* Pb$_4$Sn$_2$TaSbO$_{13}$ (No. 5), temperature: 300: Boltzmann equation in r²SCAN mean lattice thermal conductivity at 300 K by the Boltzmann equation in r2SCAN 0.94 W/(m K), lattice thermal conductivity in its worst direction at 300 K by the Boltzmann equation in r2SCAN 0.91 W/(m K), ratio of the best direction's lattice thermal conductivity to the worst's at 300 K by the Boltzmann equation in r2SCAN 1.09, mean width of the phonons, as a share of their frequency, at 300 K by the Boltzmann equation in r2SCAN 6.84 %, share of the lattice thermal conductivity that is tunnelling between modes at 300 K by the Boltzmann equation in r2SCAN 72.11 %
* ordered CsGe$_{0.75}$Si$_{0.25}$ (No. 218), temperature: 300: Boltzmann equation in r²SCAN mean lattice thermal conductivity at 300 K by the Boltzmann equation in r2SCAN 0.34 W/(m K), lattice thermal conductivity in its worst direction at 300 K by the Boltzmann equation in r2SCAN 0.34 W/(m K), ratio of the best direction's lattice thermal conductivity to the worst's at 300 K by the Boltzmann equation in r2SCAN 1.00, mean width of the phonons, as a share of their frequency, in r2SCAN at 300 K 5.3 %
* CsAlSi$_7$P$_2$ (No. 11), temperature: 300: Boltzmann equation in r²SCAN mean lattice thermal conductivity at 300 K by the Boltzmann equation in r2SCAN 10.79 W/(m K), lattice thermal conductivity in r2SCAN at 300 K in the worst direction 1.47 W/(m K), ratio of the lattice thermal conductivity in r2SCAN at 300 K in the best direction to that in the worst 11.6, mean width of the phonons, as a share of their frequency, in r2SCAN at 300 K 0.6 %, share of the lattice thermal conductivity that is tunnelling between modes at 300 K by the Boltzmann equation in r2SCAN 2.54 %
* La2HgThO6 (R-3m), temperature: 300: Boltzmann equation in r²SCAN mean lattice thermal conductivity at 300 K by the Boltzmann equation in r2SCAN 6.05 W/(m K), mean width of the phonons, as a share of their frequency, in r2SCAN at 300 K 2.5 %, share of the lattice thermal conductivity that is tunnelling between modes at 300 K by the Boltzmann equation in r2SCAN 3.25 %
* Li$_2$ThP$_2$ (No. 164), temperature: 300, grain: 50: Boltzmann equation in r²SCAN+rVV10 mean lattice thermal conductivity at 300 K by the Boltzmann equation in r2SCAN 8.37 W/(m K), lattice thermal conductivity in its worst direction at 300 K by the Boltzmann equation in r2SCAN 6.29 W/(m K), ratio of the best direction's lattice thermal conductivity to the worst's at 300 K by the Boltzmann equation in r2SCAN 1.50, mean width of the phonons, as a share of their frequency, at 300 K by the Boltzmann equation in r2SCAN 1.65 %, share of the lattice thermal conductivity that is tunnelling between modes at 300 K by the Boltzmann equation in r2SCAN 1.43 %, mean lattice thermal conductivity in r2SCAN with dispersion forces at 300 K in grains of 50 nm 3.6 W/(m K)
* Zn$_4$GeTe$_5$ (No. 156), temperature: 300: Boltzmann equation in r²SCAN+rVV10 mean lattice thermal conductivity at 300 K by the Boltzmann equation in r2SCAN 4.19 W/(m K), lattice thermal conductivity in r2SCAN with dispersion forces at 300 K in the worst direction 2.52 W/(m K), ratio of the lattice thermal conductivity in r2SCAN with dispersion forces at 300 K in the best direction to that in the worst 2, mean width of the phonons, as a share of their frequency, in r2SCAN with dispersion forces at 300 K 1.4 %, share of the lattice thermal conductivity that is tunnelling between modes at 300 K by the Boltzmann equation in r2SCAN 2.44 %
* LaCdPO (P4/nmm), temperature: 300: Boltzmann equation in r²SCAN mean lattice thermal conductivity at 300 K by the Boltzmann equation in r2SCAN 5.98 W/(m K), lattice thermal conductivity in r2SCAN at 300 K in the worst direction 2.92 W/(m K), ratio of the lattice thermal conductivity in r2SCAN at 300 K in the best direction to that in the worst 2.6, mean width of the phonons, as a share of their frequency, in r2SCAN at 300 K 2.2 %, share of the lattice thermal conductivity that is tunnelling between modes at 300 K by the Boltzmann equation in r2SCAN 1.85 %
* CdZnAs4 (F222), temperature: 300: Boltzmann equation in r²SCAN+rVV10 mean lattice thermal conductivity at 300 K by the Boltzmann equation in r2SCAN 3.93 W/(m K), lattice thermal conductivity in its worst direction at 300 K by the Boltzmann equation in r2SCAN 3.31 W/(m K), ratio of the best direction's lattice thermal conductivity to the worst's at 300 K by the Boltzmann equation in r2SCAN 1.48, mean width of the phonons, as a share of their frequency, at 300 K by the Boltzmann equation in r2SCAN 1.93 %, share of the lattice thermal conductivity that is tunnelling between modes at 300 K by the Boltzmann equation in r2SCAN 2.45 %
* MgBeS2 (Pna21), temperature: 300: Boltzmann equation in r²SCAN+rVV10 mean lattice thermal conductivity at 300 K by the Boltzmann equation in r2SCAN 18.85 W/(m K), lattice thermal conductivity in r2SCAN with dispersion forces at 300 K in the worst direction 17.8 W/(m K), ratio of the best direction's lattice thermal conductivity to the worst's at 300 K by the Boltzmann equation in r2SCAN 1.16, mean width of the phonons, as a share of their frequency, at 300 K by the Boltzmann equation in r2SCAN 0.64 %, share of the lattice thermal conductivity that is tunnelling between modes at 300 K by the Boltzmann equation in r2SCAN 1.13 %
* K$_4$Mg$_3$ZnAs$_4$ (No. 111), temperature: 300: Boltzmann equation in r²SCAN mean lattice thermal conductivity at 300 K by the Boltzmann equation in r2SCAN 2.73 W/(m K), lattice thermal conductivity in r2SCAN at 300 K in the worst direction 1.28 W/(m K), ratio of the lattice thermal conductivity in r2SCAN at 300 K in the best direction to that in the worst 2.7, mean width of the phonons, as a share of their frequency, in r2SCAN at 300 K 1.5 %, share of the lattice thermal conductivity that is tunnelling between modes at 300 K by the Boltzmann equation in r2SCAN 6.28 %
* Rb$_2$TlGaSn$_4$ (No. 9), temperature: 300: Boltzmann equation in r²SCAN mean lattice thermal conductivity at 300 K by the Boltzmann equation in r2SCAN 0.54 W/(m K), lattice thermal conductivity in its worst direction at 300 K by the Boltzmann equation in r2SCAN 0.51 W/(m K), ratio of the best direction's lattice thermal conductivity to the worst's at 300 K by the Boltzmann equation in r2SCAN 1.13, mean width of the phonons, as a share of their frequency, at 300 K by the Boltzmann equation in r2SCAN 3.50 %, share of the lattice thermal conductivity that is tunnelling between modes at 300 K by the Boltzmann equation in r2SCAN 23.34 %
* Ge$_2$Si$_4$As (No. 164), temperature: 300: Boltzmann equation in r²SCAN+D4 mean lattice thermal conductivity at 300 K by the Boltzmann equation in r2SCAN 32.81 W/(m K), lattice thermal conductivity in r2SCAN with dispersion forces at 300 K in the worst direction 3.57 W/(m K), ratio of the best direction's lattice thermal conductivity to the worst's at 300 K by the Boltzmann equation in r2SCAN 13.28, mean width of the phonons, as a share of their frequency, in r2SCAN with dispersion forces at 300 K 0.3 %, share of the lattice thermal conductivity that is tunnelling between modes at 300 K by the Boltzmann equation in r2SCAN 0.36 %
* BeAl$_2$SiN$_4$ (No. 82), temperature: 300: Boltzmann equation in r²SCAN mean lattice thermal conductivity at 300 K by the Boltzmann equation in r2SCAN 132.43 W/(m K), lattice thermal conductivity in r2SCAN at 300 K in the worst direction 124 W/(m K), ratio of the best direction's lattice thermal conductivity to the worst's at 300 K by the Boltzmann equation in r2SCAN 1.10, mean width of the phonons, as a share of their frequency, at 300 K by the Boltzmann equation in r2SCAN 0.20 %, share of the lattice thermal conductivity that is tunnelling between modes at 300 K by the Boltzmann equation in r2SCAN 0.00 %
* InS (Pbca), temperature: 300: Boltzmann equation in r²SCAN mean lattice thermal conductivity at 300 K by the Boltzmann equation in r2SCAN 5.53 W/(m K), lattice thermal conductivity in its worst direction at 300 K by the Boltzmann equation in r2SCAN 4.22 W/(m K), ratio of the best direction's lattice thermal conductivity to the worst's at 300 K by the Boltzmann equation in r2SCAN 1.68, mean width of the phonons, as a share of their frequency, at 300 K by the Boltzmann equation in r2SCAN 1.66 %, share of the lattice thermal conductivity that is tunnelling between modes at 300 K by the Boltzmann equation in r2SCAN 1.71 %
* CsLa$_2$Ag$_3$Te$_5$ (No. 63), temperature: 300: Boltzmann equation in r²SCAN+rVV10 mean lattice thermal conductivity at 300 K by the Boltzmann equation in r2SCAN 0.77 W/(m K), lattice thermal conductivity in its worst direction at 300 K by the Boltzmann equation in r2SCAN 0.58 W/(m K), ratio of the best direction's lattice thermal conductivity to the worst's at 300 K by the Boltzmann equation in r2SCAN 1.82, mean width of the phonons, as a share of their frequency, in r2SCAN with dispersion forces at 300 K 5.1 %, share of the lattice thermal conductivity that is tunnelling between modes in r2SCAN with dispersion forces at 300 K 21 %
* Cu6HfTaTe7I (R3m), temperature: 300: Boltzmann equation in r²SCAN+rVV10 mean lattice thermal conductivity at 300 K by the Boltzmann equation in r2SCAN 1.52 W/(m K), lattice thermal conductivity in its worst direction at 300 K by the Boltzmann equation in r2SCAN 1.36 W/(m K), ratio of the best direction's lattice thermal conductivity to the worst's at 300 K by the Boltzmann equation in r2SCAN 1.37, mean width of the phonons, as a share of their frequency, at 300 K by the Boltzmann equation in r2SCAN 3.61 %, share of the lattice thermal conductivity that is tunnelling between modes at 300 K by the Boltzmann equation in r2SCAN 5.82 %
* AlSb, temperature: 300: Boltzmann equation in r²SCAN mean lattice thermal conductivity at 300 K by the Boltzmann equation in r2SCAN 61.50 W/(m K), lattice thermal conductivity in its worst direction at 300 K by the Boltzmann equation in r2SCAN 61.50 W/(m K), ratio of the best direction's lattice thermal conductivity to the worst's at 300 K by the Boltzmann equation in r2SCAN 1.00, mean width of the phonons, as a share of their frequency, at 300 K by the Boltzmann equation in r2SCAN 0.17 %, share of the lattice thermal conductivity that is tunnelling between modes at 300 K by the Boltzmann equation in r2SCAN 0.41 % [lab value: thermal conductivity 60 W/(m K) (298 K, undoped)]
* AlN, temperature: 300, grain: 20: Boltzmann equation in r²SCAN mean lattice thermal conductivity at 300 K by the Boltzmann equation in r2SCAN 336.91 W/(m K), lattice thermal conductivity in its worst direction at 300 K by the Boltzmann equation in r2SCAN 311.82 W/(m K), ratio of the best direction's lattice thermal conductivity to the worst's at 300 K by the Boltzmann equation in r2SCAN 1.12, mean width of the phonons, as a share of their frequency, at 300 K by the Boltzmann equation in r2SCAN 0.19 %, share of the lattice thermal conductivity that is tunnelling between modes at 300 K by the Boltzmann equation in r2SCAN 0.03 %, mean lattice thermal conductivity in r2SCAN at 300 K in grains of 20 nm 36.5 W/(m K) [lab value: thermal conductivity 2.5 W/(cm K) (single crystal, 300 K, grown by sublimation)]
* LiThSbO (No. 129), temperature: 300: Boltzmann equation in r²SCAN mean lattice thermal conductivity at 300 K by the Boltzmann equation in r2SCAN 5.94 W/(m K), lattice thermal conductivity in r2SCAN at 300 K in the worst direction 3.15 W/(m K), ratio of the lattice thermal conductivity in r2SCAN at 300 K in the best direction to that in the worst 2.3, mean width of the phonons, as a share of their frequency, in r2SCAN at 300 K 1.4 %, share of the lattice thermal conductivity that is tunnelling between modes at 300 K by the Boltzmann equation in r2SCAN 2.71 %
* BeAlB (No. 216), temperature: 300, grain: 20: Boltzmann equation in r²SCAN+rVV10 (remark: without scattering by electrons) mean lattice thermal conductivity at 300 K by the Boltzmann equation in r2SCAN 30.05 W/(m K), lattice thermal conductivity in its worst direction at 300 K by the Boltzmann equation in r2SCAN 30.05 W/(m K), ratio of the best direction's lattice thermal conductivity to the worst's at 300 K by the Boltzmann equation in r2SCAN 1.00, mean lattice thermal conductivity in r2SCAN with dispersion forces at 300 K in grains of 20 nm 9.5 W/(m K)
* GaAlO3 (R-3), temperature: 300: Boltzmann equation in r²SCAN mean lattice thermal conductivity at 300 K by the Boltzmann equation in r2SCAN 16.08 W/(m K), lattice thermal conductivity in r2SCAN at 300 K in the worst direction 15.3 W/(m K), ratio of the best direction's lattice thermal conductivity to the worst's at 300 K by the Boltzmann equation in r2SCAN 1.15, mean width of the phonons, as a share of their frequency, at 300 K by the Boltzmann equation in r2SCAN 1.25 %, share of the lattice thermal conductivity that is tunnelling between modes at 300 K by the Boltzmann equation in r2SCAN 2.87 %
* AlBPN (No. 160), temperature: 300, grain: 20: Boltzmann equation in r²SCAN mean lattice thermal conductivity at 300 K by the Boltzmann equation in r2SCAN 208.68 W/(m K), lattice thermal conductivity in its worst direction at 300 K by the Boltzmann equation in r2SCAN 155.43 W/(m K), ratio of the best direction's lattice thermal conductivity to the worst's at 300 K by the Boltzmann equation in r2SCAN 1.51, mean width of the phonons, as a share of their frequency, at 300 K by the Boltzmann equation in r2SCAN 0.20 %, share of the lattice thermal conductivity that is tunnelling between modes at 300 K by the Boltzmann equation in r2SCAN 0.13 %, mean lattice thermal conductivity in r2SCAN at 300 K in grains of 20 nm 27.0 W/(m K)
* ScSbTe$_3$ (No. 15), temperature: 300: Boltzmann equation in r²SCAN+rVV10 mean lattice thermal conductivity at 300 K by the Boltzmann equation in r2SCAN 1.34 W/(m K), lattice thermal conductivity in its worst direction at 300 K by the Boltzmann equation in r2SCAN 0.99 W/(m K), ratio of the best direction's lattice thermal conductivity to the worst's at 300 K by the Boltzmann equation in r2SCAN 1.58, mean width of the phonons, as a share of their frequency, at 300 K by the Boltzmann equation in r2SCAN 1.93 %, share of the lattice thermal conductivity that is tunnelling between modes at 300 K by the Boltzmann equation in r2SCAN 8.44 %
* YSi$_3$O (No. 164), temperature: 300: Boltzmann equation in r²SCAN mean lattice thermal conductivity at 300 K by the Boltzmann equation in r2SCAN 21.75 W/(m K), lattice thermal conductivity in r2SCAN at 300 K in the worst direction 10.42 W/(m K), ratio of the lattice thermal conductivity in r2SCAN at 300 K in the best direction to that in the worst 2.6, mean width of the phonons, as a share of their frequency, in r2SCAN at 300 K 0.7 %, share of the lattice thermal conductivity that is tunnelling between modes at 300 K by the Boltzmann equation in r2SCAN 1.34 %
* ZnBe$_3$Se$_4$ (No. 31), temperature: 300: Boltzmann equation in r²SCAN+rVV10 mean lattice thermal conductivity at 300 K by the Boltzmann equation in r2SCAN 23.69 W/(m K), lattice thermal conductivity in r2SCAN with dispersion forces at 300 K in the worst direction 22 W/(m K), ratio of the best direction's lattice thermal conductivity to the worst's at 300 K by the Boltzmann equation in r2SCAN 1.18, mean width of the phonons, as a share of their frequency, at 300 K by the Boltzmann equation in r2SCAN 0.47 %, share of the lattice thermal conductivity that is tunnelling between modes at 300 K by the Boltzmann equation in r2SCAN 0.47 %
* Mg2Pt3O8 (P63mc), temperature: 300: Boltzmann equation in r²SCAN mean lattice thermal conductivity at 300 K by the Boltzmann equation in r2SCAN 18.18 W/(m K), lattice thermal conductivity in r2SCAN at 300 K in the worst direction 7.30 W/(m K), ratio of the best direction's lattice thermal conductivity to the worst's at 300 K by the Boltzmann equation in r2SCAN 3.21, mean width of the phonons, as a share of their frequency, at 300 K by the Boltzmann equation in r2SCAN 0.91 %, share of the lattice thermal conductivity that is tunnelling between modes at 300 K by the Boltzmann equation in r2SCAN 1.81 %
* Mg$_2$AlAsN$_4$ (No. 82), temperature: 300: Boltzmann equation in r²SCAN+rVV10 mean lattice thermal conductivity at 300 K by the Boltzmann equation in r2SCAN 62.65 W/(m K), lattice thermal conductivity in r2SCAN with dispersion forces at 300 K in the worst direction 61.5 W/(m K), ratio of the best direction's lattice thermal conductivity to the worst's at 300 K by the Boltzmann equation in r2SCAN 1.05, mean width of the phonons, as a share of their frequency, at 300 K by the Boltzmann equation in r2SCAN 0.36 %, share of the lattice thermal conductivity that is tunnelling between modes at 300 K by the Boltzmann equation in r2SCAN 0.18 %
* Fe$_2$Cr$_3$O$_{12}$ (No. 14), temperature: 300: Boltzmann equation in r²SCAN (remark: without scattering by spins) mean lattice thermal conductivity at 300 K by the Boltzmann equation in r2SCAN 1.11 W/(m K), lattice thermal conductivity in its worst direction at 300 K by the Boltzmann equation in r2SCAN 1.01 W/(m K), ratio of the best direction's lattice thermal conductivity to the worst's at 300 K by the Boltzmann equation in r2SCAN 1.16
* CdGe$_7$Te$_8$ (No. 160), temperature: 300: Boltzmann equation in r²SCAN+rVV10 mean lattice thermal conductivity at 300 K by the Boltzmann equation in r2SCAN 1.20 W/(m K), lattice thermal conductivity in its worst direction at 300 K by the Boltzmann equation in r2SCAN 0.94 W/(m K), ratio of the best direction's lattice thermal conductivity to the worst's at 300 K by the Boltzmann equation in r2SCAN 1.42, mean width of the phonons, as a share of their frequency, at 300 K by the Boltzmann equation in r2SCAN 2.70 %
* MgSe2 (Pnnm), temperature: 300: Boltzmann equation in r²SCAN mean lattice thermal conductivity at 300 K by the Boltzmann equation in r2SCAN 6.82 W/(m K), lattice thermal conductivity in its worst direction at 300 K by the Boltzmann equation in r2SCAN 5.26 W/(m K), ratio of the best direction's lattice thermal conductivity to the worst's at 300 K by the Boltzmann equation in r2SCAN 1.69, mean width of the phonons, as a share of their frequency, at 300 K by the Boltzmann equation in r2SCAN 1.64 %, share of the lattice thermal conductivity that is tunnelling between modes at 300 K by the Boltzmann equation in r2SCAN 1.44 %
* Li2Ga3N3H2 (R3m), temperature: 300: Boltzmann equation in r²SCAN mean lattice thermal conductivity at 300 K by the Boltzmann equation in r2SCAN 8.67 W/(m K), lattice thermal conductivity in r2SCAN at 300 K in the worst direction 1.80 W/(m K), ratio of the lattice thermal conductivity in r2SCAN at 300 K in the best direction to that in the worst 6.7, mean width of the phonons, as a share of their frequency, in r2SCAN at 300 K 2.5 %, share of the lattice thermal conductivity that is tunnelling between modes at 300 K by the Boltzmann equation in r2SCAN 3.54 %
* La$_2$GaSbO$_7$ (No. 74), temperature: 300: Boltzmann equation in r²SCAN mean lattice thermal conductivity at 300 K by the Boltzmann equation in r2SCAN 3.32 W/(m K), lattice thermal conductivity in r2SCAN at 300 K in the worst direction 3.00 W/(m K), ratio of the best direction's lattice thermal conductivity to the worst's at 300 K by the Boltzmann equation in r2SCAN 1.26, mean width of the phonons, as a share of their frequency, at 300 K by the Boltzmann equation in r2SCAN 3.60 %, share of the lattice thermal conductivity that is tunnelling between modes at 300 K by the Boltzmann equation in r2SCAN 16.00 %